Simulation summary

Calculations on a near-interface O vacancy with H incorporated in an amorphous Al2O3/bixbyite In2O3(001) stack (depth in a-Al2O3 = 1.9 Å, relative to interface 1) with r²SCAN (remark: one site in one model; the passivant doesn't stay bonded at the defect; its depth differs with its charge; this method missed its lab check) yield an equilibrium O-H bond length, charge state +3 of 0.972 angstrom, a harmonic O–H stretching wavenumber in charge state +3 of 3610 cm^-1, an O-H stretching-mode wavenumber including anharmonicity, charge state +3 of 3401 cm^-1, a harmonic O–²H stretching frequency, charge state +3 of 2628 cm^-1 and an anharmonic O-D stretch wavenumber at charge state +3 of 2517 cm^-1.
With ωB97X-D3(BJ), we obtain for gaseous HOCO⁺ (singlet, cation of: hydroxyformyl radical) an O-H bond distance of 0.987 angstrom, a shortest C–O bond distance of 1.121 angstrom and a greatest internuclear distance among the carbon–oxygen bonds of 1.222 angstrom.
With r²SCAN, we obtain for V_O+NH near the interface of amorphous HfO2 on amorphous InGa3Zn2O8 (depth in a-InGa3Zn2O8 = 0.7 Å, relative to interface 1) (remark: one site in one model; the passivant doesn't stay bonded at the defect; this method missed its lab check) an equilibrium O-H bond length, charge state +4 of 0.979 angstrom, a harmonic O–H stretching wavenumber in charge state +4 of 3474 cm^-1, an O-H stretching-mode wavenumber including anharmonicity, charge state +4 of 3244 cm^-1, a harmonic O–²H stretching frequency, charge state +4 of 2529 cm^-1 and an anharmonic O-D stretch wavenumber at charge state +4 of 2407 cm^-1.
With r²SCAN, we obtain for defect complex of an oxygen vacancy and an added hydrogen atom near the a-HfO2/a-In2O3 heterointerface (depth in a-In2O3 = 0.6 Å, relative to interface 1) (remark: one site in one model; the passivant doesn't stay bonded at the defect; this method missed its lab check) an equilibrium O-H bond length, charge state +3 of 0.983 angstrom, a harmonic O–H stretching wavenumber in charge state +3 of 3428 cm^-1, an O-H stretching-mode wavenumber including anharmonicity, charge state +3 of 3191 cm^-1, a harmonic O–²H stretching frequency, charge state +3 of 2495 cm^-1 and an anharmonic O-D stretch wavenumber at charge state +3 of 2370 cm^-1.
Calculations on a Si dangling bond (backed by three Si, a centre of the Pb family) with added OH near the interface of Si4O5N2 on Si(001) (0.9 Å into the Si from interface 1) with r²SCAN (remark: one site in one model; this method missed its lab check) yield an equilibrium O-H bond length, charge state 0 of 0.966 angstrom, a harmonic O–H stretching wavenumber in charge state 0 of 3679 cm^-1, an O-H stretching-mode wavenumber including anharmonicity, charge state 0 of 3474 cm^-1, a harmonic O–²H stretching frequency, charge state 0 of 2678 cm^-1 and an anharmonic O-D stretch wavenumber at charge state 0 of 2569 cm^-1.
With r²SCAN, we obtain for an O vacancy with added H near the interface of amorphous HfO2 on amorphous InGaZn4O7 (0.9 Å into the amorphous InGaZn4O7 from interface 2) (remark: one site in one model; the passivant doesn't stay bonded at the defect; this method missed its lab check) an equilibrium O-H bond length, charge state +2 of 0.990 angstrom, a harmonic O–H stretching wavenumber in charge state +2 of 3246 cm^-1, an O-H stretching-mode wavenumber including anharmonicity, charge state +2 of 2940 cm^-1, a harmonic O–²H stretching frequency, charge state +2 of 2363 cm^-1 and an anharmonic O-D stretch wavenumber at charge state +2 of 2202 cm^-1.
Calculations on a Ga dangling bond (backed by three N) with added OH near the interface of Al2SiO5 on GaN(0001) (in the GaN, 0.8 Å away from interface 1 with Al2SiO5, gallium face (0001)) with r²SCAN (remark: one site in one model; the passivant also bonds to other atoms; this method missed its lab check) yield an equilibrium O-H bond length, charge state 0 of 0.966 angstrom, a harmonic O–H stretching wavenumber in charge state 0 of 3707 cm^-1, an O-H stretching-mode wavenumber including anharmonicity, charge state 0 of 3518 cm^-1, a harmonic O–²H stretching frequency, charge state 0 of 2699 cm^-1 and an anharmonic O-D stretch wavenumber at charge state 0 of 2598 cm^-1.
With r2SCAN+rVV10, we obtain for the H-decorated O dangling bond at an Hf–O–Hf site near the interface of monolayer WSe2 capped with amorphous HfO2 (depth in a-HfO2 = 1.6 Å, relative to interface 1) (remark: one site in one model; this method missed its lab check) an equilibrium O-H bond length, charge state 0 of 0.968 angstrom, a harmonic O–H stretching wavenumber in charge state 0 of 3691 cm^-1, an O-H stretching-mode wavenumber including anharmonicity, charge state 0 of 3488 cm^-1, a harmonic O–²H stretching frequency, charge state 0 of 2687 cm^-1 and an anharmonic O-D stretch wavenumber at charge state 0 of 2579 cm^-1.
With ωB97X-D3(BJ), we obtain for gaseous H2O2⁺ (doublet, cation of: hydrogen peroxide) an O-H bond distance of 0.996 angstrom and an O–O interatomic distance of 1.295 angstrom.
With r²SCAN, we obtain for oxygen vacancy with 2 incorporated hydrogen atoms near the interface of amorphous SiO2 on amorphous InGaZnO4 (depth in a-InGaZnO4 = 0.8 Å, relative to interface 1) (remark: one site in one model; the passivant doesn't stay bonded at the defect; its depth differs with its charge; this method missed its lab check) an equilibrium O-H bond length, charge state +4 of 0.976 angstrom, a harmonic O–H stretching wavenumber in charge state +4 of 3525 cm^-1, an O-H stretching-mode wavenumber including anharmonicity, charge state +4 of 3291 cm^-1, a harmonic O–²H stretching frequency, charge state +4 of 2566 cm^-1 and an anharmonic O-D stretch wavenumber at charge state +4 of 2442 cm^-1.
With r²SCAN, we obtain for V_O+NH near the interface of amorphous Al2O3 on amorphous InGaZnO4 (depth in a-InGaZnO4 = 0.2 Å, relative to interface 1) (remark: one site in one model; the passivant doesn't stay bonded at the defect; this method missed its lab check) an equilibrium O-H bond length, charge state +3 of 0.968 angstrom, a harmonic O–H stretching wavenumber in charge state +3 of 3685 cm^-1, an O-H stretching-mode wavenumber including anharmonicity, charge state +3 of 3495 cm^-1, a harmonic O–²H stretching frequency, charge state +3 of 2683 cm^-1 and an anharmonic O-D stretch wavenumber at charge state +3 of 2581 cm^-1.
Calculations on an In vacancy with added 3 H near the interface of amorphous Al2O3 on amorphous In3GaZn2O8 (2.3 Å into the amorphous In3GaZn2O8 from interface 1) with r²SCAN (remark: one site in one model; this method missed its lab check) yield an equilibrium O-H bond length, charge state 0 of 0.997 angstrom, a harmonic O–H stretching wavenumber in charge state 0 of 2983 cm^-1, an O-H stretching-mode wavenumber including anharmonicity, charge state 0 of 2511 cm^-1, a harmonic O–²H stretching frequency, charge state 0 of 2172 cm^-1 and an anharmonic O-D stretch wavenumber at charge state 0 of 1929 cm^-1.
With r²SCAN, we obtain for an O vacancy with added H near the interface of HfO2 on Si(001) (0.3 Å into the amorphous HfO2 from interface 1, the upper (001) face of Si against HfO2) (remark: one site in one model; the passivant doesn't stay bonded at the defect; this method missed its lab check) an equilibrium O-H bond length, charge state +3 of 0.971 angstrom, a harmonic O–H stretching wavenumber in charge state +3 of 3646 cm^-1, an O-H stretching-mode wavenumber including anharmonicity, charge state +3 of 3435 cm^-1, a harmonic O–²H stretching frequency, charge state +3 of 2654 cm^-1 and an anharmonic O-D stretch wavenumber at charge state +3 of 2543 cm^-1.
With r²SCAN, we obtain for an O vacancy with added H and OH near the interface of HfO2/SiO2 on Si0.75Ge0.25(001) strained to Si (0.1 Å into the amorphous SiO2 from interface 1, the upper (001) face of Si0.75Ge0.25 against SiO2) (remark: one site in one model; this method missed its lab check) an equilibrium O-H bond length, charge state 0 of 0.964 angstrom, a harmonic O–H stretching wavenumber in charge state 0 of 3773 cm^-1, an O-H stretching-mode wavenumber including anharmonicity, charge state 0 of 3603 cm^-1, a harmonic O–²H stretching frequency, charge state 0 of 2747 cm^-1 and an anharmonic O-D stretch wavenumber at charge state 0 of 2656 cm^-1.